First-principles data

According to r2SCAN, near-interfacial H_i defect in an a-HfO2/a-Al2O3 stack (0.3 Å into the amorphous Al2O3 from interface 2, bonded to 1 O at charge +1, bonded to 2 Hf at charge -1) (remark: one site in one model; a metastable level in HSE06; its depth differs with its charge; the same calculation in HSE06 missed its lab check) has an ε(+1/0) − E_VBM, a-HfO2 of 4.22 eV.

At the TASK level, V_O near the a-HfO2/a-SiO2 interface (1.2 Å into the amorphous HfO2 from interface 1) (remark: one site in one model; a metastable level in HSE06; the same calculation in HSE06 missed its lab check) shows an ε(+1/0) − E_VBM, a-HfO2 of 3.35 eV.